DFT results

## CdFeRh4Al2 (P4/mmm, no. 123)
optB88-vdW results
theoretical E_gap: 0.00 eV

## SrRu2Ge2 (I4/mmm)
HSE06 results
theoretical E_gap: 0.00 eV

## Zr2Ta3Cr (R-3m, no. 166), -1.2% [1-100] uniaxial strain
HSE06 results
average DOS within approximately ±0.2 eV of the Fermi level: 0.811 states/eV per atom

## Cd3Be3SSe5 (Cm)
MACE-MPA-0 (machine-learned potential) results
modulus of rigidity (Hill average): 24.11 GPa
Young's modulus E in the Hill approximation: 63.61 GPa
ν_VRH: 0.319
longitudinal sound velocity v_l (polycrystalline): 4.327 km s⁻¹
isotropic aggregate V_S: 2.231 km s⁻¹
Debye temperature from elastic constants: 263.0 K

## Ti3Ni4 (I4/mmm, no. 139)
EAM (force field) results
remark: doubtful: it relaxed to a cell whose proportions differ from the given one's by over 8%; without LO-TO splitting
maximum zone-center phonon frequency (no LO-TO splitting): 284 cm⁻¹

## Ni2In5 (C2/m)
SevenNet-0 (machine-learned potential) results
volume: 21.0 A^3/atom

## LuCl3 (P6_3/m, no. 176), lattice fixed to that of NpCl3
PBEsol+SOC results
theoretical E_gap: 4.28 eV

## TiSe (P6_3/mmc, no. 194)
GGA-PBEsol results
average DOS within approximately ±0.2 eV of the Fermi level: 0.566 states/eV per atom

## Fe4Sb4Se3S (P1)
r²SCAN results
unit-cell parameter a: 6.052 angstrom
lattice parameter b: 6.157 angstrom
lattice parameter c: 6.158 angstrom
density: 7.706 g/cc
avg. NN distance r_NN: 2.370 angstrom
shortest S nearest-neighbour distance: 2.222 angstrom

## Hf5ZrC2 (C2, no. 5)
SevenNet-0 (machine-learned potential) results
volume: 18.9 A^3/atom

## Zr3Co3Zn2Hg (Amm2, no. 38), biaxial ε_∥ = -1.5%, (001) plane
r²SCAN results
remark: doubtful
volume: 15.9 A^3/atom

## C6H22Br4N2Sn (P-1, no. 2)
DSH results
theoretical direct gap E_g,dir: 6.924 eV